Calculated properties

GFN1-xTB (tight binding) run on ordered W0.5Mo0.5S0.5Se1.5 (P3m1), +2% uniaxial strain along [11-20], other dimensions held finished: mean electron mass = 0.90 m_e
PBEsol run on F9 Lu2 Y1 (P-3m1) finished: energy of formation = -4.03 eV/atom
PET-OMat-S (machine-learned potential) run on Mn1 O6 Sn1 Sr2 (P4/mmm) (remark: not the ground state; without LO-TO splitting) finished: top optical phonon = 742 cm-1
r2SCAN run on Ge1 O6 Si2 (C222), +2.25% biaxial strain in the (001) plane finished: calculated band gap = 5.17 eV
PBEsol run on half-Heusler TiPtSn, -1.5% biaxial strain in the (001) plane finished: static permittivity = 24.9
PBE run on Al2 In1 N6 Sc3 (P4mm), -0.8% biaxial strain in the (001) plane finished: lattice constant a = 3.128 Å, lattice constant c = 13.26 Å, density = 4.963 g/cm³, mean distance to the nearest neighbour = 2.105 Å, shortest distance from N to its first shell of neighbours = 2.055 Å, longest distance from N to its first shell of neighbours = 2.501 Å
rev-vdW-DF2 run on Ag2HfMoF12 (Cmmm) finished: energy of formation = -2.60 eV/atom
PET-OMat-S+D3(BJ) (machine-learned potential) run on ordered W0.5Mo0.5Se2 (P-6m2), +0.75% biaxial strain in the (0001) plane finished: volume = 20.1 Å³/atom
PBE run on SiO2 (Fd-3m), +2.4% uniaxial strain along [001], other dimensions held finished: mean distance to the nearest neighbour = 1.629 Å, shortest distance from O to its first shell of neighbours = 1.629 Å, longest distance from O to its first shell of neighbours = 1.629 Å
GW (G0W0 from PBEsol) run on α-Li2O, at 3 GPa finished: calculated smallest direct gap = 8.214 eV
PBE run on C6 Mn20 Mo3 (Fm-3m) finished: net moment = 0.53 μB/atom
r2SCAN run on ordered GeS0.25Se1.75 (C2), +1% biaxial strain in the (010) plane finished: calculated band gap = 2.10 eV